Computed values

[DFT (r2SCAN)] hexagonal TaNiB in #189: shear modulus = 148 GPa, Young's modulus E = 379 GPa
[DFT (r2SCAN)] ZrNi2Be3 in Cmmm: shear modulus = 82 GPa, Young's modulus E = 209 GPa
[DFT (r2SCAN)] hexagonal KC9 in #189: shear modulus = 72 GPa, Young's modulus E = 174 GPa
[r2SCAN+rVV10] monoclinic RuC3O3Br2 in #12: shear modulus = 6 GPa, Young's modulus E = 15 GPa
[DFT (r2SCAN)] CuBC4N4 in P-43m: shear modulus = 7 GPa, Young's modulus E = 21 GPa
[DFT (r2SCAN)] rhombohedral TiTaVC2 in #160: shear modulus = 154 GPa, Young's modulus E = 382 GPa
[DFT (r2SCAN)] monoclinic Ga4Ti7O20 in #12: shear modulus = 95 GPa, Young's modulus E = 246 GPa
[DFT (r2SCAN)] hexagonal Ti2Ta5V2Ge3C6 in #194: shear modulus = 118 GPa, Young's modulus E = 301 GPa
[DFT (r2SCAN)] hexagonal Hf2ZrAlC2 in #194: shear modulus = 126 GPa, Young's modulus E = 299 GPa
[DFT (PBEsol)] monoclinic BiScHf2O8 in #3: shear modulus = 61 GPa, Young's modulus E = 160 GPa
[DFT (r2SCAN)] Mn2Fe3Si in P63/mmc: shear modulus = 85 GPa, Young's modulus E = 208 GPa
[DFT (r2SCAN)] tetragonal Ta2Mn in #140: shear modulus = 61 GPa, Young's modulus E = 165 GPa